Computed values

Ni16O15(OH)2 [P-3m1]
functional: r²SCAN+U+rVV10
modulus of elasticity in shear: 94 GPa
Young's modulus: 240 GPa

LiCoAs [P4/nmm]
functional: r2SCAN
modulus of elasticity in shear: 39 GPa
Young's modulus: 96 GPa

Ba6Ni3Sc2IrO18 [R-3m]
functional: r²SCAN+U
modulus of elasticity in shear: 73 GPa
Young's modulus: 185 GPa

ZnAl2Se4 [I-4]
functional: r2SCAN
modulus of elasticity in shear: 28 GPa
Young's modulus: 69 GPa

KNaBaSrIr6Ge6 [Pmm2]
functional: r2SCAN
modulus of elasticity in shear: 36 GPa
Young's modulus: 89 GPa

PbSn2 [C2/m]
functional: r2SCAN
modulus of elasticity in shear: 18 GPa
Young's modulus: 47 GPa

BaNiTeO6 [P312]
functional: r²SCAN+U
modulus of elasticity in shear: 48 GPa
Young's modulus: 124 GPa

Co3Pt [Pmmn]
functional: r2SCAN
modulus of elasticity in shear: 97 GPa
Young's modulus: 255 GPa